Computed values

Calculations on a TaW(100) slab (No. 65) (11.2 Å film) with PW91 yield a mean density of states in a window of roughly ±0.2 eV centred on EF of 1.095 states/eV per atom. With HSE06, we obtain for a neutral O vacancy (next to 1 Al) in ScBi2AlO6 (R3) (30-atom cell) a theoretical energy gap between occupied and unoccupied states of 1.742 eV. With PBE, we obtain for TiSnSi2O8 (P3) (remark: doubtful) a CBM effective mass of 5.20 m0. Calculations on defect chalcopyrite Hg2SnSe4 with PBE+D3 yield a theoretical max. energy gap near EF of 0.318 eV and a theoretical energy gap between occupied and unoccupied states of 0.318 eV. With r2SCAN, we obtain for a Zr4CN3(010) slab (No. 12) (4.9 Å film) a WF of 2.9 eV. With r2SCAN, we obtain for a NiAsSe(001) slab (No. 198) (5.9 Å film) a WF of 5.0 eV. With vdW-DF2, we obtain for Ge2Si (I-4m2) (remark: doubtful: it includes the strain energy of another functional's geometry) a formation energy of 0.1 eV atom⁻¹. Calculations on a PtNiCuAl2(11-20) slab (No. 156) (4.1 Å film) with SevenNet-0 (machine-learned potential) yield a γ_surf of 1.4 J/m^2. With SCAN, we obtain for a hcp copper(0001) slab (No. 194) (8.3 Å film) a WF of 4.9 eV. As measured, Cu (Fm-3m) has a work function of 4.5 eV (approximate value). Calculations on CrFeAs2 (No. 26) with LDA (remark: doubtful) yield a mean density of states in a window of roughly ±0.2 eV centred on EF of 1.669 states/eV per atom. Calculations on neutral N_Al in a sheet of aluminium nitride (AlN) (32-atom cell) with HSE03 (remark: doubtful: differences from other cells or methods may come from unequal k-meshes, smearings or other settings) yield an EA of 2.6 eV. With HSEsol, we obtain for ScTlSe2 (No. 166) a theoretical band gap of 1.1 eV. Calculations on Al6As5P (Cm) with PBE+D3(BJ) yield a theoretical band gap of 1.6 eV. Calculations on a (10-10)-oriented surface of cesium cadmium tribromide (CsCdBr3) (No. 194) (6.6 Å film) with r2SCAN yield a nearest-neighbor distance averaged over all atoms of 2.958 Å, an extent of the slab's atomic coordinates along the surface normal of 4.365 Å and a smallest interatomic separation of 2.761 Å. With LDA, we obtain for an ultrathin sheet of CdI2-type hafnium(IV) selenide (1 layer) an EA of 5.2 eV. With PET-OMat-S (machine-learned potential), we obtain for neutral C_i in VWMoSi6 (No. 42) (27-atom cell, from the pure elements) a defect formation enthalpy ΔHf of 3.2 eV.